First-principles data

LAK on r²SCAN geometries run on InGaZnO₄ quenched into the amorphous state at 3 K ps⁻¹, O atom (bonded to 2 In and 2 Ga; 3.16 Å from the defect) at an O vacancy holding one H (charge -1; as H on metal; the missing O was bonded to 1 In, 1 Ga and 2 Zn; nearest metals Zn at 1.6 Å, Zn at 1.9 Å, Ga at 2.2 Å, In at 2.6 Å and Ga at 3.0 Å) (remark: such values missed their lab check; a learned potential made the glass; metals trap two of the electrons, and in HSE06 such forms are almost never as stable as charge +1) finished: ¹⁷O C_Q = -2.69 MHz
HSE06 on r²SCAN geometries run on amorphous In-Ga-Zn-O (In:Ga:Zn = 2:1:1), O atom (bonded to 2 In and 2 Zn; 2.56 Å from the defect) at interstitial H (charge -1; as H on metal; nearest metals In at 1.8 Å, Zn at 2.0 Å, In at 2.8 Å, In at 2.9 Å and Ga at 2.9 Å) (remark: such values missed their lab check; a learned potential made the glass; usually not the lowest form at this charge) finished: ¹⁷O C_Q = 3.61 MHz
r2SCAN run on amorphous In-Ga-Zn-O (In:Ga:Zn = 2:3:1), O atom (bonded to 1 In and 2 Ga; 2.82 Å from the defect) at an O vacancy holding one H (charge -1; as H on metal; the missing O was bonded to 2 In, 1 Ga and 1 Zn; nearest metals In at 1.5 Å, In at 1.8 Å, In at 2.6 Å, In at 2.8 Å and Ga at 3.4 Å) (remark: such values missed their lab check; a learned potential made the glass; metals trap two of the electrons, and in HSE06 such forms are almost never as stable as charge +1) finished: ¹⁷O C_Q = 4.79 MHz, asymmetry parameter η of the electric field gradient tensor = 0.36